AM05 run on AlPtLaGe in Cmcm, #63, [010] axis strained by +2%, remaining dimensions unchanged finished: density of states within about 0.2 eV of the Fermi level = 0.625 states/eV per atom
MGGAC run on AgTa3 in Cmmm, #65, under an applied pressure of 8 GPa finished: density of states within about 0.2 eV of the Fermi level = 0.757 states/eV per atom, mean Fermi velocity = 4.169 10⁵ m/s